nickel(001)–β-NaFeO2-type magnesium silicon nitride (010) interface by r2SCAN+rVV10 (remark: this method failed its lab check) => work of separation 2.31 J/m², work of adhesion (at most twice the metal's surface energy) 2.31 J/m², contact angle 102 degrees
BaPd(010)/LaMg3(111) interface by r2SCAN+rVV10 => work of separation 1.18 J/m², shortest distance across 2.64 Å, contact potential -0.25 eV
BiGaO3(001)/bismuth germanate (100) interface by r2SCAN+rVV10 => work of separation 1.13 J/m², shortest distance across 1.79 Å, interface dipole -0.48 eV
magnesium selenide/MgS1−xTex (x = 0.375), strained to InP (110) by HSE06 + spin-orbit coupling => electron barrier from the first layer into the second 0.128 eV, hole barrier from the first layer into the second -0.843 eV, computed first layer's gap 3.533 eV, computed second layer's gap 2.818 eV